Task: estimate the RPA@PBEsol//r²SCAN+rVV10 result for MeNH2 adsorbed on bare cubic TaN(100), distorted (non-dissociative adsorption, θ = 0.65 nm⁻²) (remark: not checked against measurements; the thin slab distorts; the surface is metastable, as it has a lower form).
Answer: adsorption energy (negative if bound) -1.41 eV

Task: estimate the r²SCAN+rVV10 result for SiH2Cl2 adsorption on clean Ia-3 In2O3(111) (non-dissociative adsorption, θ = 0.56 nm⁻²) (remark: not checked against measurements; at best metastable, as a reacted form is lower in r2SCAN+rVV10).
Answer: adsorption energy (negative if bound) -0.99 eV